Calculated properties

the WMo₂Ge₆ (010) surface (Immm, No. 71) (slab thickness = 12.3 Å) was studied in PBEsol, where its mean density of states in a window of roughly ±0.2 eV centred on EF equals 0.679 states/eV per atom.

Within optB88-vdW, the NbPtAu (001) surface (Cmcm, No. 63) (slab thickness = 11.6 Å) is found to have a mean density of states in a window of roughly ±0.2 eV centred on EF of 0.891 states/eV per atom.

The (110) surface of ZrTi2C3 (I4/mmm) (4.4 Å film) was studied in HISS, where its mean density of states in a window of roughly ±0.2 eV centred on EF equals 0.047 states/eV per atom.

Within HISS, a film with its surfaces parallel to the (010) planes of Co₂Pt₂NiAl (thickness: approx. 7 Å, indexing: ordered cell, substitution: Ru for outermost Al) is found to have a mean density of states in a window of roughly ±0.2 eV centred on EF of 0.262 states/eV per atom, a near-EF spin polarization of -18.39 % and a largest atomic spin magnetic moment of 2.345 μB.

The (110) surface of V4Fe5Ga (P4/mmm) (8.0 Å film) was studied in PBEsol, where its mean density of states in a window of roughly ±0.2 eV centred on EF equals 0.671 states/eV per atom and its largest atomic spin magnetic moment equals 0.000 μB.

NbV₆Mo₂ (C2/m, No. 12) was studied in PBEsol, where its mean density of states in a window of roughly ±0.2 eV centred on EF equals 1.259 states/eV per atom, its G_Hill equals 54.05 GPa, its Hill-averaged Young's modulus equals 149.3 GPa, its VRH Poisson's ratio equals 0.381, its polycrystalline longitudinal elastic wave velocity vl equals 6.009 km/s and its S-wave velocity of the polycrystalline material equals 2.634 km/s.

the Sc₃TiIr₄ (110) surface (P4/mmm, No. 123) (slab thickness = 10.9 Å) was studied in r²SCAN+SOC, where its mean density of states in a window of roughly ±0.2 eV centred on EF equals 0.633 states/eV per atom.

Within r2SCAN, the TiMoCu (100) surface (P4/nmm, No. 129) (slab thickness = 7.8 Å) is found to have a mean density of states in a window of roughly ±0.2 eV centred on EF of 0.919 states/eV per atom.